Computed values

clean amorphous InGaZnO4, O atom (bonded to C and Si; O-C 1.41 Å, O-Si 1.69 Å) of intact adsorbed Si(OEt)4, at a coverage of 0.86/nm² | r2SCAN+rVV10 (remark: one small patch, and a learned potential made the glass; at best metastable, as a reacted form is lower) | height relative to the topmost heavy atom of the surface before adsorption: 1.6 angstrom
cubic LiMgPdSb (space group F-43m, no. 216), r2SCAN-relaxed structure | LAK + Boltzmann transport with a constant mean free path (remark: not checked against measurements; the lattice has imaginary phonons at 295 K in one or more functionals) | transverse orbital magnetoresistance Δρ/ρ at Bλ = 100 T nm (averaged over three axes): 3.2 % | transverse orbital magnetoresistance Δρ/ρ at Bλ = 1000 T nm (averaged over three axes): 110 % | ordinary (orbital) longitudinal magnetoresistance averaged over three axes at a field–mean-free-path product of 100 T nm: 2.7 % | ordinary (orbital) longitudinal magnetoresistance averaged over three axes at a field–mean-free-path product of 1000 T nm: 33 %
Si-alloyed anatase TiO2 with 1 Si on the Ti sublattice per 8 formula units, (101)-oriented film under 0% biaxial strain, space group P-42m | HSE06 on r2SCAN+rVV10 geometries (remark: not checked against measurements) | theoretical electronic band gap: 3.3 eV
Os2B3 (space group P63/mmc), r2SCAN structure | r2SCAN + spin-orbit coupling + Boltzmann transport with a constant mean free path (remark: not checked against measurements) | transverse orbital magnetoresistance Δρ/ρ at Bλ = 100 T nm (averaged over three axes): 0.36 % | transverse orbital magnetoresistance Δρ/ρ at Bλ = 1000 T nm (averaged over three axes): 18 % | ordinary (orbital) longitudinal magnetoresistance averaged over three axes at a field–mean-free-path product of 100 T nm: 0.092 % | ordinary (orbital) longitudinal magnetoresistance averaged over three axes at a field–mean-free-path product of 1000 T nm: 3.2 %
perovskite SrTiO3 with 1 Ti replaced by Zr in a supercell of 4 formula units, film orientation: (001), biaxial strain: +2%, space group: P1, axes: pseudocubic with a ≤ b, single domain, temperature: 0 K, fixed strain | LDA (remark: the same calculation in r2SCAN+rVV10 missed its lab check; for one orientation of the dopants; the field probably drives it into or near another form; the cell is polar, so this may be a frozen ferroelectric's response; omits the quantum motion that keeps real SrTiO3 non-polar) | ΔD/(ε_0 ΔE) normal to the film between E = ±1 MV/cm: 124 | out-of-plane ΔP at 1 MV/cm (stiffer polarity): 5.45 μC/cm² | out-of-plane energy storage density at 1 MV/cm (stiffer polarity): 2.47 J/cm³
amorphous indium zinc oxide with an atomic In:Zn ratio of 1:1, In atom (bonded to 6 O; to 5 O without the defect; 3.82 Å from the defect) at an O vacancy (charge +2; the missing O was bonded to 3 In and 1 Zn; nearest metals Zn at 2.1 Å, In at 2.2 Å, In at 2.5 Å, In at 2.7 Å and Zn at 3.4 Å) | r²SCAN (remark: not checked against measurements; a learned potential made the glass; without the cell's charged background, about 0.2 eV higher per unit of positive charge; with the core hole its sign may differ) | initial-state In 1s core-level shift (CLS) from the mean In binding energy in the defect-free film: 0.00 eV | In 1s binding energy shift without final-state effects, relative to the same atom in the absence of the defect: -0.11 eV
4H-SiC (space group P63mc), Co on Si's site, 4H polytype, hexagonal (h) Si site, charge -2, 3 unpaired electrons, no free-carrier scattering, 1e20 defects/cm³ | PBEsol (partly with r2SCAN force constants) + T-matrix and Boltzmann transport (remark: the same calculation in r2SCAN missed its lab check on dopants that give free carriers; the defect's scattering is probably a little low; leaves out scattering by the defect's spin or reorientation; from a small supercell, whose images affect the defect strongly) | mean phonon-defect scattering rate τ⁻¹ at 2 THz from the force-constant perturbation V_K alone: 0.078 ns⁻¹ | mean phonon-defect scattering rate τ⁻¹ at 3 THz from the force-constant perturbation V_K alone: 0.42 ns⁻¹ | mean phonon-defect scattering rate τ⁻¹ at 4 THz from the force-constant perturbation V_K alone: 1.5 ns⁻¹ | mean phonon-defect scattering rate τ⁻¹ at 6 THz from the force-constant perturbation V_K alone: 17 ns⁻¹ | mean phonon-defect scattering rate τ⁻¹ at 8 THz from the force-constant perturbation V_K alone: 120 ns⁻¹ | mean phonon-defect scattering rate τ⁻¹ at 12 THz from the force-constant perturbation V_K alone: 89 ns⁻¹
gas-phase dissociation TiCpBr⁺ → TiBr + Cp⁺ | ωB97M-V//ωB97X-D3(BJ) (remark: not checked against measurements; unsure, as CCSD(T) disagrees) | dissociation energy D_0: 6.08 eV
wurtzite GaN, F-P pair (F_{i}–P_{N}), charge 0, spin 1/2, about Cs symmetry, nucleus: Ga with 4 N at 1.96 to 2.01 Å and 1 F at 2.08 Å, 3.75 Å from the atom with the most spin, mean of 2 alike | HSE (remark: this charge is never the stable one; the isotropic part lacks core polarization) | ⁶⁹Ga principal hyperfine coupling constant (smallest in magnitude): -10.6 MHz | gallium-69 hyperfine parameter along the principal axis of second-strongest coupling: -12.0 MHz | gallium-69 hyperfine parameter along the principal axis of strongest coupling: -12.1 MHz
gaseous Ge(NH2)3, name: triamidogermanium | ωB97M-V//ωB97X-D3(BJ) | N 2p character of the added electron's orbital in the geometry-optimised anion: 38 % | Ge 4p character of the added electron's orbital in the geometry-optimised anion: 33 % | Ge 4s character of the added electron's orbital in the geometry-optimised anion: 20 % | H 1s character of the added electron's orbital in the geometry-optimised anion: 4 % | weight of the relaxed anion's excess-electron orbital outside the span of the occupied free-atom shells: 5 % | root-mean-square radius of the excess electron's orbital at the optimized anion geometry: 2.1 angstrom
the third transition state in the aqueous cleavage of the Si-O bond of Si(CH3)2(OH)-OSiH3 (a cluster model of a low-k organosilicate) by HF, 3 further explicit waters, etchant at 1 mol/L, associative path; at this point: Si-O breaks and H transfer | B3LYP-D4/C-PCM | internuclear distance of the scissile Si–O bond to the leaving group: 1.957 angstrom | abs(ν_imag): 342 cm⁻¹
amorphous InGaZnO_x (In/Ga/Zn molar ratio 1/3/2), O atom (bonded to 1 In, 1 Ga and 1 Zn; 3.52 Å from the defect) at interstitial H (charge -1; as a hydroxyl; nearest metals Ga at 2.4 Å, Ga at 2.5 Å, Zn at 2.6 Å, Zn at 2.7 Å and In at 2.8 Å) | LAK on r2SCAN geometries (remark: such values missed their lab check; a learned potential made the glass; metals trap two of the electrons, and in HSE06 such forms are almost never as stable as charge +1) | ¹⁷O C_Q: 3.86 MHz